Computed values

ZrAg₅ in P4/mmm | PBEsol (remark: without LO-TO splitting) | ω_max(Γ): 184 1/cm
BaFeTeO₆ in P312 | PBEsol (remark: doubtful; without LO-TO splitting) | ω_max(Γ): 668 1/cm